Calculated properties

We ran HSE06 hybrid DFT on Ta incorporated on the Al sublattice (Ta<sub>Al</sub>) in alpha-aluminum fluoride (No. 167) (μ<sub>i</sub> = μ<sub>i</sub>(pure element) for every species) (remark: a hybrid suits this metal reservoir poorly; not checked against measurements) and found that its formation energy with Fermi level in mid gap is 3.62 eV, its most stable charge with Fermi level in mid gap is 1 e, its formation energy with Fermi level at valence band top (charge +2) is -6.39 eV, its formation energy with Fermi level at valence band top (charge +1) is -1.65 eV, its formation energy with Fermi level at valence band top (charge 0) is 5.34 eV and its formation energy with Fermi level at valence band top (charge -1) is 14.65 eV.
We ran r2SCAN with HSE06 band edges on the Ta interstitial (Ta<sub>i</sub>) in β-molybdenum disilicide (No. 180) (μ<sub>i</sub> = μ<sub>i</sub>(pure element) for every species) (remark: an unsure finite-size correction; a lower state may be missing; the guest may have taken a host atom's site; not checked against measurements) and found that its formation energy with Fermi level in mid gap is 8.48 eV and its most stable charge with Fermi level in mid gap is 1 e.